Calculations on thermal-mode ALD Ir on Ir(111) (precursor: IrF6, co-reactant: CH3CH2OH) (doses: 10 Pa for 2 s then 100 Pa for 10 s, with 5 s purges) with a mean-field microkinetic model on rev-vdW-DF2 (worse than guessing on published processes) (remark: this model missed its lab check; no growth of Ir, with solid C favoured; that may be false, as this functional puts deposition too far uphill) yield a net growth per cycle (GPC) of Ir at 100 °C of 0.00 atoms/nm², a net growth per cycle (GPC) of Ir at 200 °C of 0.00 atoms/nm², a net growth per cycle (GPC) of Ir at 300 °C of 0.00 atoms/nm² and a net growth per cycle (GPC) of Ir at 400 °C of 0.00 atoms/nm².

With a mean-field microkinetic model on optB88-vdW//rev-vdW-DF2 (worse than guessing on published processes), we obtain for the Ir(Me-amd)(CO)2/purge/SiH4/purge thermal ALD process for IrSi on IrSi(011) (Si termination, axes b < a < c) (doses: 10 Pa for 2 s then 100 Pa for 10 s, with 5 s purges, Me-amd: N,N'-dimethylacetamidinate) (remark: this model missed its lab check; growth from the precursor alone may be false; the precursor already loosens a ligand as it lands; the model has no sink for the precursor's carbon, so any that stays limits growth; no growth of IrSi, with solid Si3N4 favoured; that may be false, as this functional puts deposition too far uphill; not yet steady) a net growth per cycle (GPC) of Ir at 100 °C of 0.00 atoms/nm² and a net growth per cycle (GPC) of Si at 100 °C of 0.0081 atoms/nm².